First-principles data

MACE-MPA-0+D3(BJ) (machine-learned potential) gives Zn4AlGaO7 in #194 (remark: without LO-TO splitting) a top zone-centre optical mode of 667 cm⁻¹.
r²SCAN predicts that SrEu4Ag5 in P4/mmm (remark: without LO-TO splitting) has a top zone-centre optical mode of 110 cm⁻¹.
PBEsol gives HfNbGaC in P-6m2 (remark: without LO-TO splitting) a top zone-centre optical mode of 631 cm⁻¹.
r²SCAN gives HfZr in P-6m2 (+2% biaxial strain in the (0001) plane) (remark: without LO-TO splitting) a top zone-centre optical mode of 128 cm⁻¹.